According to r²SCAN with HSE06 band edges, an O monovacancy in Al2La4O9 (P2_1/c, No. 14) (site 4e at 0.43 0 0.11) (remark: further charges may be stable) has a transition level above valence band (+2/+1) of 3.55 eV, a transition level below conduction band (+2/+1) of 2.17 eV, a transition level above valence band (+1/0) of 4.80 eV and a transition level below conduction band (+1/0) of 0.92 eV.
At the r2SCAN meta-GGA level, the (100) face of Ba(OH)Br (barium hydroxide bromide) (Pnma, No. 62) (top layer Br, then O) shows a surface energy of 0.4 J/m².
At the r²SCAN with HSE06 band edges level, a N-on-S substitution in Ga4LaNaS8 (Fddd, No. 70) (site 32h at 0.0 0.34 0.5) shows a transition level above valence band (0/-1) of 1.03 eV and a transition level below conduction band (0/-1) of 2.19 eV.
According to r²SCAN+rVV10 with HSE06 band edges, a Cd monovacancy in ZnCd2MgSe4 (I-4, No. 82) (site 2c at 0 0.5 0.25) has a zero phonon line (electron capture at charge -1) of 0.94 eV, a relaxation energy (electron capture at charge -1) of 0.48 eV, a mean phonon energy (electron capture at charge -1) of 20 meV, a lower bound on the Huang Rhys factor (electron capture at charge -1) of 24.5, a classical barrier to nonradiative capture (electron capture at charge -1) of 0.11 eV and an emission peak if radiative (electron capture at charge -1) of 0.46 eV.
According to r²SCAN with HSE06 band edges, an In monovacancy in Al3InN4 (Cm, No. 8) has a transition level above valence band (+3/+2) of 0.58 eV, a transition level below conduction band (+3/+2) of 2.92 eV, a transition level above valence band (0/-1) of 1.72 eV, a transition level below conduction band (0/-1) of 1.79 eV, a transition level above valence band (-2/-3) of 2.99 eV and a transition level below conduction band (-2/-3) of 0.52 eV.
At the r²SCAN+rVV10 with HSE06 band edges level, As on Ga's site in InGaAs2 (I-42d) (remark: further charges may be stable) shows an emission width at 300 K (electron capture at charge +2) of 0.23 eV.
At the HSE06 hybrid DFT level, the IrMn2Ba3O9(10-11) surface (R-3m, No. 166) (top layer half a plane of BaO, then Ba, from the bulk band edges) shows an ionization potential of 4.0 eV.
According to r²SCAN+rVV10, the CdMg2Te3(010) surface (Cc, No. 9) (top layer MgCdTe2, then Mg2Te2, from the bulk band edges) has an electron affinity of 3.6 eV.
At the r2SCAN meta-GGA level, the WTa(110) surface (P4/nmm, No. 129) (top layer WTa, then WTa) shows a surface energy of 3.1 J/m².
According to r²SCAN with HSE06 band edges, Mg on Al's site in AlV3O9 (C2/c) (in the growth that favours it most) has a formation energy with Fermi level in mid gap of 1.05 eV.
At the r2SCAN meta-GGA level, CoNbP (Pnma, No. 62) shows a volume of 13 Å³ per atom.
At the r2SCAN meta-GGA level, the RuMg2Er2(103) surface (I4/mmm, No. 139) (top layer Mg, then Er) shows a surface energy of 1.3 J/m².